Computed values

Task: estimate the LAK with a full core hole on r2SCAN geometries result for an O atom (neighbours Ga at 1.93 Å (which has 5 O), Ga at 1.99 Å (5 O), In at 2.26 Å (6 O), In at 2.27 Å (6 O); 1.67 Å from the defect) at an O vacancy (charge +2; the missing O was bonded to 3 Ga; nearest metals Ga at 1.6 Å, Ga at 2.1 Å, Ga at 2.7 Å, Ga at 2.7 Å and In at 3.2 Å) in melt-quenched amorphous InGaZnO4 (quench rate 3 K/ps) (convolved with a 1 eV broadening function, energies calibrated on the observed peak of ZnO) (remark: not checked against measurements; a learned potential made the glass; includes a lasting rearrangement of the glass).
Answer: cross section at the 1st of 2 maxima in the O K-edge NEXAFS spectrum 1.25 Mb and absolute height of the 2nd of 2 peaks in the oxygen K-edge absorption spectrum 0.84 Mb